DFT results

Task: estimate the rev-vdW-DF2 result for an ordered monolayer of the thiol C2H6S (R-SH → RS* + H*, R = ethyl, H* on a surface anion) on bare (111) surface of Cu2O (4.84 × 10¹⁴ molecules/cm², 3 per cell) (remark: a non-stoichiometric surface may be more stable; the molecules pull a cation off the surface, and may etch it).
Answer: average number of bonds between adsorbate and surface, N_b 2 per molecule and mean bond length between adsorbate S and surface Cu 2.16 Å